{"compound": "Cu2InAlS4", "space_group": "I-42m", "system": "uniaxially strained by -4.5% along [001]", "method": "PBEsol", "lowest ω_opt(Γ) (< 0 if imaginary) [cm^-1]": 65.71}
{"compound": "LiAuGe2", "space_group": "P-6m2", "method": "PBEsol", "lowest ω_opt(Γ) (< 0 if imaginary) [cm^-1]": -63.36}
{"compound": "MgZn3Se3Te", "space_group": "P3m1", "system": "ε_biax = -1% in the (11-20) plane", "method": "PET-OMAD-S (machine-learned potential)", "lowest ω_opt(Γ) (< 0 if imaginary) [cm^-1]": 35.05}
{"compound": "AlNb4", "space_group": "I4/m", "method": "r2SCAN", "lowest ω_opt(Γ) (< 0 if imaginary) [cm^-1]": 127.7}
{"compound": "La2Rh4NiPtB2", "space_group": "I4/mmm", "method": "r2SCAN", "lowest ω_opt(Γ) (< 0 if imaginary) [cm^-1]": 41.42}
{"compound": "Ba2Au", "space_group": "I4/mmm", "method": "r2SCAN", "lowest ω_opt(Γ) (< 0 if imaginary) [cm^-1]": 49.09}
{"compound": "barium pernitride", "space_group": "C2/c", "method": "PET-MAD-S 1.6 (machine-learned potential)", "lowest ω_opt(Γ) (< 0 if imaginary) [cm^-1]": 89.06}
{"compound": "Ru2NiAl3", "space_group": "P-3m1", "system": "ε_biax = +1.5% in the (0001) plane", "method": "SevenNet-0 (machine-learned potential)", "lowest ω_opt(Γ) (< 0 if imaginary) [cm^-1]": 69.98}
{"compound": "BaPt3Cu2", "space_group": "P6/mmm", "method": "PBEsol", "lowest ω_opt(Γ) (< 0 if imaginary) [cm^-1]": 71.81, "phonon-limited in-plane resistivity ρab at 300 K [micro-ohm cm]": 23.45, "phonon resistivity ρph parallel to c at T = 300 K [micro-ohm cm]": 18.84, "EPC constant λ": 0.218, "electron mean free path at 300 K [nm]": 11.68}
{"compound": "tritin tetroxide", "space_group": "P2_1/c", "method": "r²SCAN+rVV10", "lowest ω_opt(Γ) (< 0 if imaginary) [cm^-1]": 77.19}
{"compound": "NiAu4Ag", "space_group": "P4/mmm", "system": "+4.5% shear strain between [100] and [001]", "method": "EAM (force field)", "lowest ω_opt(Γ) (< 0 if imaginary) [cm^-1]": 42.40}
{"compound": "TiNiSi4", "space_group": "R-3m", "system": "uniaxially strained by -0.75% along [11-20]", "method": "r2SCAN", "lowest ω_opt(Γ) (< 0 if imaginary) [cm^-1]": 155.1}
{"compound": "ordered Sn0.75Ge0.25O2", "space_group": "C2/m", "method": "PBEsol", "lowest ω_opt(Γ) (< 0 if imaginary) [cm^-1]": 115.2, "orientation-averaged phonon thermal conductivity at 300 K [W/m-K]": 22.25, "directionally averaged lattice thermal conductivity at 300 K without isotope scattering [W/m-K]": 23.02}
{"compound": "Zr2CrN", "space_group": "R-3m", "method": "SevenNet-0 (machine-learned potential)", "lowest ω_opt(Γ) (< 0 if imaginary) [cm^-1]": 80.37}
{"compound": "Y2Ni2Ga", "space_group": "Immm", "system": "+1.5% biaxial strain in (001), no Poisson relaxation", "method": "HSE06", "lowest ω_opt(Γ) (< 0 if imaginary) [cm^-1]": 117.6}
{"compound": "Sc2CF2", "space_group": "P-3m1", "method": "r2SCAN", "lowest ω_opt(Γ) (< 0 if imaginary) [cm^-1]": 183.5}
{"compound": "ZrCdGa2", "space_group": "P4/mmm", "method": "r2SCAN", "lowest ω_opt(Γ) (< 0 if imaginary) [cm^-1]": 110.1}
{"compound": "Sn2PbSi", "space_group": "P3m1", "method": "PET-OMat-S (machine-learned potential)", "lowest ω_opt(Γ) (< 0 if imaginary) [cm^-1]": 22.85}
{"compound": "Sn3Se2Te", "space_group": "P2_1/m", "method": "PBEsol", "lowest ω_opt(Γ) (< 0 if imaginary) [cm^-1]": 28.95}
{"compound": "TiAg", "space_group": "Pmma", "system": "+2.4% biaxial strain in the (010) plane", "method": "EAM (force field)", "lowest ω_opt(Γ) (< 0 if imaginary) [cm^-1]": 55.89}
{"compound": "Li4RaSb2", "space_group": "R-3m", "system": "ε_biax = +0.5% in the (0001) plane", "method": "HSE06", "lowest ω_opt(Γ) (< 0 if imaginary) [cm^-1]": 59.49}
{"compound": "ordered AlSe0.25S0.75", "space_group": "Cm", "system": "cell parameters taken from Ga4SeS3", "method": "HSE06+D3(BJ)", "lowest ω_opt(Γ) (< 0 if imaginary) [cm^-1]": 72.74}
{"compound": "Al2NP", "space_group": "P3m1", "method": "PET-OMat-S (machine-learned potential)", "lowest ω_opt(Γ) (< 0 if imaginary) [cm^-1]": 150.2}
{"compound": "Ta3PtN", "space_group": "Pm-3m", "system": "cell parameters taken from V3PtN", "method": "HSE06", "lowest ω_opt(Γ) (< 0 if imaginary) [cm^-1]": 159.9}
{"compound": "LaAgGa2", "space_group": "R-3m", "method": "PBEsol", "lowest ω_opt(Γ) (< 0 if imaginary) [cm^-1]": 89.28, "phonon-limited in-plane resistivity ρab at 300 K [micro-ohm cm]": 26.39, "phonon resistivity ρph parallel to c at T = 300 K [micro-ohm cm]": 42.43, "EPC constant λ": 0.463, "electron mean free path at 300 K [nm]": 5.689}
{"compound": "HgSe", "space_group": "P3221", "system": "-2.25% uniaxial strain along [1-100]", "method": "PBEsol", "lowest ω_opt(Γ) (< 0 if imaginary) [cm^-1]": 26.67}
{"compound": "BaPdSb2", "space_group": "Cmcm", "method": "r2SCAN", "lowest ω_opt(Γ) (< 0 if imaginary) [cm^-1]": 45.61}
{"compound": "cesium hexafluoroaurate", "space_group": "R-3m", "system": "ε_biax = -1% in the (0001) plane", "method": "PBEsol", "lowest ω_opt(Γ) (< 0 if imaginary) [cm^-1]": -32.99}
{"compound": "BaPt2Zn2", "space_group": "I4/mmm", "system": "pressure: 3 GPa", "method": "MACE-MPA-0 (machine-learned potential)", "lowest ω_opt(Γ) (< 0 if imaginary) [cm^-1]": 60.66}
{"compound": "Pd2Cu3", "space_group": "C2/m", "method": "MACE-MPA-0 (machine-learned potential)", "lowest ω_opt(Γ) (< 0 if imaginary) [cm^-1]": 119.1}
{"compound": "ZrTi2InB", "space_group": "P4/mmm", "method": "PET-OMat-S (machine-learned potential)", "lowest ω_opt(Γ) (< 0 if imaginary) [cm^-1]": 112.6}
{"compound": "BeCdZnS3", "space_group": "Cm", "method": "PBEsol", "lowest ω_opt(Γ) (< 0 if imaginary) [cm^-1]": 69.04, "ε∞ (isotropic average)": 5.999, "zero-frequency electronic refractive index (directional average)": 2.449}